DFT results

In4PAsBiSb [Pm] | r2SCAN meta-GGA | Hill-averaged shear modulus GH 23.31 GPa | polycrystalline Young's modulus (Hill) 60.31 GPa | formation energy referenced to the Amm2 phases of In4PAsSb2 and In4PAsBi2 1.802 meV atom⁻¹ | Poisson's ratio (Voigt–Reuss–Hill average) 0.294 | longitudinal sound speed in the polycrystalline material 3.691 km s⁻¹ | shear sound speed (polycrystalline) 1.994 km s⁻¹
Ca3Ni7SiGe [R3m] | MACE-MPA-0 (machine-learned potential) | Hill-averaged shear modulus GH 42.83 GPa | polycrystalline Young's modulus (Hill) 110.1 GPa | max. Γ phonon freq. (computed cell) 326.1 cm-1 | formation energy referenced to the R-3m phases of Ca3Ni7Si2 and Ca3Ni7Ge2 3.678 meV atom⁻¹ | Poisson's ratio (Voigt–Reuss–Hill average) 0.286 | longitudinal sound speed in the polycrystalline material 4.990 km s⁻¹
titanium molybdenum nitride Ti5MoN6 [I4/mmm] | MACE-MPA-0 (machine-learned potential) | Hill-averaged shear modulus GH 116.3 GPa | polycrystalline Young's modulus (Hill) 296.4 GPa | max. Γ phonon freq. (computed cell) 634.0 cm-1 | formation energy referenced to the Pm-3m phases of MoN and TiN -39.27 meV atom⁻¹ | Poisson's ratio (Voigt–Reuss–Hill average) 0.274 | longitudinal sound speed in the polycrystalline material 8.686 km s⁻¹
Pd4Cu [Fmmm] | MACE-MPA-0 (machine-learned potential) | Hill-averaged shear modulus GH 48.76 GPa | polycrystalline Young's modulus (Hill) 131.0 GPa | stiffness matrix element C11 221.1 GPa | stiffness matrix element C12 72.02 GPa | stiffness matrix element C13 125.5 GPa | stiffness matrix element C33 167.8 GPa
Cs2Rb2RhO4 [Cm] | MACE-MPA-0 (machine-learned potential) | Hill-averaged shear modulus GH 10.50 GPa | polycrystalline Young's modulus (Hill) 27.46 GPa | max. Γ phonon freq. (computed cell) 610.2 cm-1 | formation energy referenced to the C2/m phases of Cs4RhO4 and Rb4RhO4 6.010 meV atom⁻¹ | Poisson's ratio (Voigt–Reuss–Hill average) 0.308 | longitudinal sound speed in the polycrystalline material 2.866 km s⁻¹
AgIn2AsTe2 [I-4m2] | PET-OMat-S+D3(BJ) (machine-learned potential) | Hill-averaged shear modulus GH 15.70 GPa | polycrystalline Young's modulus (Hill) 42.28 GPa | Poisson's ratio (Voigt–Reuss–Hill average) 0.347 | longitudinal sound speed in the polycrystalline material 3.390 km s⁻¹ | shear sound speed (polycrystalline) 1.642 km s⁻¹ | Debye temperature from elastic constants 173.5 K
barium silver arsenide Ba8AgAs5 [I-4] | GGA-PBEsol | Hill-averaged shear modulus GH 17.93 GPa | polycrystalline Young's modulus (Hill) 44.92 GPa | stiffness matrix element C11 63.30 GPa | stiffness matrix element C12 12.81 GPa
indium aluminum carbide InAl2C [C2/m] | SevenNet-l3i5 (machine-learned potential) | Hill-averaged shear modulus GH 16.54 GPa | polycrystalline Young's modulus (Hill) 46.34 GPa | Poisson's ratio (Voigt–Reuss–Hill average) 0.401 | longitudinal sound speed in the polycrystalline material 4.819 km s⁻¹ | shear sound speed (polycrystalline) 1.959 km s⁻¹ | Debye temperature from elastic constants 254.8 K
half-Heusler ZrNiGe | MACE-MPA-0 (machine-learned potential) | Hill-averaged shear modulus GH 72.25 GPa | polycrystalline Young's modulus (Hill) 187.4 GPa | stiffness matrix element C11 238.9 GPa | stiffness matrix element C12 110.9 GPa | stiffness matrix element C44 78.35 GPa | Poisson's ratio (Voigt–Reuss–Hill average) 0.297
CaCoNi2Ga4 [R-3m] | MACE-MPA-0 (machine-learned potential) | Hill-averaged shear modulus GH 41.64 GPa | polycrystalline Young's modulus (Hill) 106.7 GPa | stiffness matrix element C11 171.9 GPa | stiffness matrix element C12 65.27 GPa | stiffness matrix element C13 42.27 GPa | stiffness matrix element C33 111.6 GPa
Ru3Ni intermetallic [P-6m2] | SevenNet-0 (machine-learned potential) | Hill-averaged shear modulus GH 53.84 GPa | polycrystalline Young's modulus (Hill) 152.2 GPa | stiffness matrix element C11 391.8 GPa | stiffness matrix element C12 308.4 GPa | stiffness matrix element C13 205.7 GPa | stiffness matrix element C33 412.6 GPa
Cu2InGa3Te8 [F222] | MACE-MPA-0 (machine-learned potential) | Hill-averaged shear modulus GH 11.95 GPa | polycrystalline Young's modulus (Hill) 31.15 GPa | max. Γ phonon freq. (computed cell) 188.1 cm-1 | formation energy referenced to the P-42m phases of CuGa2Te4 and CuIn2Te4 3.552 meV atom⁻¹ | Poisson's ratio (Voigt–Reuss–Hill average) 0.304 | longitudinal sound speed in the polycrystalline material 2.755 km s⁻¹
ordered PbSnSe0.75Te1.25 [Cm] | PET-OMat-S (machine-learned potential) | Hill-averaged shear modulus GH 15.78 GPa | polycrystalline Young's modulus (Hill) 40.34 GPa | Poisson's ratio (Voigt–Reuss–Hill average) 0.279
NaCl-type cobalt monocarbide | PET-OMat-S (machine-learned potential) | Hill-averaged shear modulus GH 69.76 GPa | polycrystalline Young's modulus (Hill) 195.3 GPa | stiffness matrix element C11 538.6 GPa | stiffness matrix element C12 218.6 GPa | stiffness matrix element C44 36.95 GPa | Poisson's ratio (Voigt–Reuss–Hill average) 0.400
Sb2Te2Se [Cm] | r2SCAN+D3(BJ) | Hill-averaged shear modulus GH 19.15 GPa | polycrystalline Young's modulus (Hill) 47.42 GPa | formation energy referenced to the R-3m phases of Sb2Te3 and Sb2Se3 9.657 meV atom⁻¹ | Poisson's ratio (Voigt–Reuss–Hill average) 0.238
Hf3Sc3Ru4Ga2 intermetallic [I4/mmm] | PET-OMAD-S (machine-learned potential) | Hill-averaged shear modulus GH 73.20 GPa | polycrystalline Young's modulus (Hill) 186.8 GPa | max. Γ phonon freq. (computed cell) 287.0 cm-1 | formation energy referenced to the P4/mmm phases of Sc3Ru2Ga and Hf3Ru2Ga -45.02 meV atom⁻¹ | Poisson's ratio (Voigt–Reuss–Hill average) 0.276 | longitudinal sound speed in the polycrystalline material 4.870 km s⁻¹